Calculated properties

According to r2SCAN meta-GGA, an N vacancy close to the Si3N4/GaN interface for the two polar orientations of GaN (1.8 Å into the amorphous Si3N4 from interface 2, the N face, (000-1), of GaN against Si3N4, total charge +2, reaction: H in the N vacancy → the vacancy + H on a nearby anion) (remark: one path at one site in one model; only H's modes are counted; not checked against measurements) has a ZPE(TS) − ZPE(initial state), H isotope of -0.073 eV, a zero-point energy contribution to the forward reaction barrier for deuterium of -0.052 eV, a zero-point energy correction to the reverse barrier for hydrogen of -0.154 eV, a zero-point correction to the reverse barrier with deuterium of -0.109 eV, a ZPE correction to the reaction energy (H) of 0.080 eV and a difference in zero-point energy between products and reactants, with deuterium of 0.057 eV.
According to harmonic transition-state theory on rev-vdW-DF2, the reaction NHN* → NH* + N* on Hf/N-terminated HfN(100) (remark: this method missed its lab check on barriers; the program warned about an electronic state; only an estimate, as no saddle converged) has a log10(kf/s⁻¹) at 200 °C of 0.8, a log10(kf/s⁻¹) at 300 °C of 2.9, a log10(kf/s⁻¹) at 400 °C of 4.5 and a log10 of the reverse rate constant in s⁻¹ at 300 °C, per site at unit coverages of 4.0.
According to transition-state theory on r²SCAN+rVV10, one CH4 molecule in hydrogenated amorphous silicon carbonitride (SiCN:H) with 39% H (modelled as Si36N22C28H54) (remark: not checked against measurements; the glass is a bond-switching model; uncertain by an order of magnitude or more; a real film may be far more permeable; in some cells one of the path's saddles is unconfirmed, so the barrier may be too low) has a log10 of the permeation coefficient in mol/(m·s·Pa) (low-pressure limit, 25 °C, median of 5 cells) of -28.7, a log10 of the permeation coefficient in mol/(m·s·Pa) (low-pressure limit, 200 °C, median of 5 cells) of -23.7 and a log10 of the permeation coefficient in mol/(m·s·Pa) (low-pressure limit, 400 °C, median of 5 cells) of -21.2.
According to HSE06 hybrid DFT, a complex of an oxygen interstitial defect and a boron dopant on a carbon site (O_{i}–B_{C}) in 4H-SiC (in its lowest form at each charge) (remark: not checked against measurements) has a ΔE^f (q = +1, EF = Ev, hydrostatic, ΔV/V0 = -1.5%) of 268 meV, a ΔE^f (q = +1, EF = Ev, hydrostatic, ΔV/V0 = +1.5%) of -261 meV, a change in defect formation energy at -2% biaxial strain in the (001) plane for charge state +1, with the Fermi level at the VBM of 826 meV, a change in defect formation energy at +2% biaxial strain in the (001) plane for charge state +1, with the Fermi level at the VBM of -669 meV, a change in defect formation energy at -1% strain under uniaxial stress along [100] for charge state +1, most favorable orientation, Fermi level at the VBM of 177 meV and a change in defect formation energy at +1% strain under uniaxial stress along [100] for charge state +1, most favorable orientation, Fermi level at the VBM of -138 meV.